N substituting for O, with H added, near the a-SiO2/a-InGaZnO4 interface, 1.1 Å deep in a-InGaZnO4, measured from interface 2 by hybrid DFT (HSE06) (remark: one site in one model; the passivant doesn't stay bonded at the defect; its depth differs with its charge; this method missed its lab check) -> Fermi contact coupling of 14N at the atom carrying the most spin, charge state +5 53.9 MHz